Task: estimate the OFR2 result for Hf4AsSnN2 (P-6m2, #187).
Answer: volume 15.7 Å³/atom